DFT results

When Rh3Te2 (Cmcm) (r2SCAN-optimized geometry with lattice parameters a < c < b) is calculated with HSE06 hybrid DFT, the mean Fermi velocity is 5.76 ×10⁵ m/s.
When an O atom (bonded to 1 In and 2 Ga at 1.84 to 2.21 Å) in amorphous In-Ga-Zn-O (In:Ga:Zn = 1:4:1) (no defects, quench #1) is calculated with LAK on r2SCAN geometries (remark: such values missed their lab check; a learned potential made the glass), the quadrupole coupling C_Q of ¹⁷O is 5.44 MHz.
We ran rev-vdW-DF2 on the reaction Ni(EtCp)2(g) + 2/3 Si3H8(g) → NiSi2(s) + 2 cyclo[C(CCH2)CHCHCHCH](g) + 17/3 H2(g) (remark: this method missed its lab check, putting depositions too far uphill) and found that its electronic reaction energy is 3.70 eV, its reaction free energy with each gas at 1 bar (200 °C) is -0.70 eV, its reaction free energy with each gas at 1 bar (300 °C) is -1.43 eV and its reaction free energy with each gas at 1 bar (400 °C) is -2.17 eV.
We ran transition-state theory on rev-vdW-DF2//r2SCAN+rVV10 on tetrakis(ethylmethylamido)hafnium adsorbed on a full inhibitor layer of butanal (bound by butanal → C4H7O* + ½ H2; 3.8 per nm²) on bare (0001) face of ruthenium (1.57 nm² surface unit cell, gas-phase pressure of 10 Pa) (remark: not checked against measurements; with estimated vibrations) and found that its log10 of the equilibrium fractional coverage by the intact molecule, ignoring reactions (250 °C) is -10.9.
When SiH3(NiPr2) adsorbed on bare Si0.5Ge0.5(100), with buckled dimers (p(2×2)) (coverage 0.82 per nm², intact) is calculated with HSE06-D3//r2SCAN+rVV10 (remark: the same calculation in r2SCAN+rVV10 missed its lab check; one random arrangement of the alloy), the adsorption energy (negative if bound) is -1.26 eV.
We ran ωB97X-D3(BJ) on the gas-phase reaction SiCl(CH3)3 + HI → SiI(CH3)3 + HCl and found that its Si-Cl distance (reacting bond in the first reactant) is 2.08 Å, its Si-Cl Mayer bond order (reacting bond in the first reactant) is 1.09, its Hirshfeld charge on the Si in the first reactant is 0.39 e, its H-I distance (reacting bond in the second reactant) is 1.61 Å and its H-I Mayer bond order (reacting bond in the second reactant) is 0.99.
When K adatom on a free-standing 1H-MoSe2 monolayer containing a single top-layer Se vacancy (relaxed adsorption geometry, approach from above) is calculated with r2SCAN+rVV10, the Bader charge of K is 0.87 e, the Hirshfeld moment of K is 0.01 μB, the net spin moment is 1 μB, the shortest K-Se distance is 3.49 Å and the shortest K-Mo distance is 3.74 Å.
We ran RPBE on boron at the coincidence-lattice interface between the (111) face of Ir and the (0001) face of Ti (solute coverage 1 atom per 1.02 nm², 16:13 coincidence cell, 13.9° rotation, Ti strained 2.7% and 2.7%) (remark: the same calculation in r2SCAN missed its lab check; an idealized interface, with no sites tried inside the Ti; the interface's composition is only metastable; the conductor would break within itself first) and found that its Rice-Wang change in the work of separation per solute atom (negative if embrittling) (solute on the Ti fracture surface) is 0.22 eV.